First-principles data

| Crystal | System | Theory | Remark | Ground-state intrinsic atomic orbital (IAO) charge on the zinc atom [e] |
|---|---|---|---|---|
| amorphous HfO2 on amorphous In3GaZn2O8 | Zn atom (bonded to 3 O at 2.01 to 2.15 Å and 1 In at 2.65 Å; 1.7 Å from the defect's centre; 0.1 Å into the amorphous In3GaZn2O8 from the interface) at an O vacancy (charge 0; 0.4 Å into the amorphous HfO2 from the interface) in a stack | HSE06 | one small model of the interface | 1.36 |